Computed values

Zr2NbSi2 (P4/mbm, #127), neutral antisite niobium on the zirconium sublattice, 30-atom cell by DFT-r2SCAN => average nearest-neighbor outward relaxation at the defect site -0.033 angstrom, maximum displacement of a host atom from its unrelaxed position 0.048 angstrom
Ge3Si (P2_1/m, #11), neutral germanium vacancy (site 1 of 3), under +2% of biaxial strain in the (001) plane ({10-10} on the underlying hexagonal axes), 32-atom cell by DFT-PBEsol => average nearest-neighbor outward relaxation at the defect site -0.323 angstrom, maximum displacement of a host atom from its unrelaxed position 0.680 angstrom
Na2ScAgCl6 (R3, #146), neutral chlorine vacancy (site 1 of 2), 30-atom cell by DFT-PBEsol => average nearest-neighbor outward relaxation at the defect site 0.393 angstrom, maximum displacement of a host atom from its unrelaxed position 0.911 angstrom
SnSi13 (Imm2, #44), neutral silicon vacancy (site 4 of 7), 28-atom cell by DFT-r2SCAN => average nearest-neighbor outward relaxation at the defect site -0.388 angstrom, maximum displacement of a host atom from its unrelaxed position 1.399 angstrom
ZnInNO (Pca2_1, #29), neutral antisite indium on the zinc sublattice, 32-atom cell by DFT-r2SCAN => average nearest-neighbor outward relaxation at the defect site 0.086 angstrom, maximum displacement of a host atom from its unrelaxed position 0.095 angstrom
Tl2BiAsTe4 (P2/m, #10), neutral thallium vacancy (site 1 of 2), 32-atom cell by DFT-r2SCAN => average nearest-neighbor outward relaxation at the defect site -0.019 angstrom, maximum displacement of a host atom from its unrelaxed position 0.415 angstrom
SrLaPt2P2 (P6_3/mmc, #194), neutral antisite phosphorus on the platinum sublattice, 36-atom cell by DFT-r2SCAN => average nearest-neighbor outward relaxation at the defect site 0.126 angstrom, maximum displacement of a host atom from its unrelaxed position 0.133 angstrom
ZrRh6Ge4 (P-6m2), neutral Zr-on-Ge antisite (9-fold site), 33-atom cell by DFT-r2SCAN => average nearest-neighbor outward relaxation at the defect site 0.076 angstrom, maximum displacement of a host atom from its unrelaxed position 0.176 angstrom
Sn2Si2CGe3 (Cmm2, #35), neutral carbon vacancy (next to 4 Sn), 32-atom cell by DFT-r2SCAN => average nearest-neighbor outward relaxation at the defect site -0.122 angstrom, maximum displacement of a host atom from its unrelaxed position 0.257 angstrom
CaIn3 (P6_3/mmc, #194), neutral antisite calcium on the indium sublattice, 24-atom cell by DFT-r2SCAN => average nearest-neighbor outward relaxation at the defect site 0.038 angstrom, maximum displacement of a host atom from its unrelaxed position 0.180 angstrom
CaLa3Se4 (Cmmm, #65), neutral lanthanum vacancy (site 2 of 2), 32-atom cell by DFT-r2SCAN => average nearest-neighbor outward relaxation at the defect site -0.002 angstrom, maximum displacement of a host atom from its unrelaxed position 0.065 angstrom
Si4CGe3 (P-4m2, #115), neutral carbon vacancy, 64-atom cell by DFT-r2SCAN => average nearest-neighbor outward relaxation at the defect site 0.210 angstrom, maximum displacement of a host atom from its unrelaxed position 0.315 angstrom
Al3PAsSb (P3m1, #156), neutral arsenic vacancy (site 1 of 2), 48-atom cell by DFT-r2SCAN => average nearest-neighbor outward relaxation at the defect site -0.147 angstrom, maximum displacement of a host atom from its unrelaxed position 0.327 angstrom
SrPdF6 (R-3), neutral Pd vacancy, 32-atom cell by DFT-r2SCAN => average nearest-neighbor outward relaxation at the defect site -0.007 angstrom, maximum displacement of a host atom from its unrelaxed position 0.688 angstrom
Hg2TeBr3 (P2_1/c, #14), neutral tellurium vacancy, 24-atom cell by r2SCAN+D3(BJ) => average nearest-neighbor outward relaxation at the defect site -0.251 angstrom, maximum displacement of a host atom from its unrelaxed position 1.034 angstrom
MoPt3 (I4/mmm, #139), neutral platinum vacancy (site 1 of 2), 36-atom cell by DFT-r2SCAN => average nearest-neighbor outward relaxation at the defect site -0.053 angstrom, maximum displacement of a host atom from its unrelaxed position 0.075 angstrom
TiCo4Cu (F-43m, #216), neutral antisite titanium on the copper sublattice, 24-atom cell by DFT-r2SCAN (remark: doubtful) => average nearest-neighbor outward relaxation at the defect site 0.030 angstrom, maximum displacement of a host atom from its unrelaxed position 0.117 angstrom
Si5Ge2Sn3 (Imm2, #44), neutral germanium vacancy (next to 4 Si), 30-atom cell by DFT-r2SCAN => average nearest-neighbor outward relaxation at the defect site -0.189 angstrom, maximum displacement of a host atom from its unrelaxed position 0.349 angstrom
WMoSe4 (R3m), neutral Se vacancy (site 3 of 4), 24-atom cell by r2SCAN+rVV10 => average nearest-neighbor outward relaxation at the defect site -0.050 angstrom, maximum displacement of a host atom from its unrelaxed position 0.052 angstrom
CaIn2TiO6 (R3, #146), neutral antisite indium on the calcium sublattice, 40-atom cell by DFT-r2SCAN => average nearest-neighbor outward relaxation at the defect site -0.097 angstrom, maximum displacement of a host atom from its unrelaxed position 0.125 angstrom
MgAuF5 (P-1, #2), neutral gold vacancy, 28-atom cell by DFT-PBEsol => average nearest-neighbor outward relaxation at the defect site -0.011 angstrom, maximum displacement of a host atom from its unrelaxed position 1.040 angstrom
Y8SbTe4Se3 (R-3m, #166), neutral yttrium vacancy (next to 3 Se and 3 Te), 32-atom cell by DFT-r2SCAN => average nearest-neighbor outward relaxation at the defect site 0.020 angstrom, maximum displacement of a host atom from its unrelaxed position 0.129 angstrom
InGa3As2Sb2 (Cmm2, #35), neutral antisite arsenic on the antimony sublattice, 32-atom cell by DFT-r2SCAN => average nearest-neighbor outward relaxation at the defect site -0.133 angstrom, maximum displacement of a host atom from its unrelaxed position 0.139 angstrom
YPt6Ga (P4/mmm, #123), neutral antisite gallium on the yttrium sublattice, 32-atom cell by DFT-r2SCAN => average nearest-neighbor outward relaxation at the defect site -0.068 angstrom, maximum displacement of a host atom from its unrelaxed position 0.113 angstrom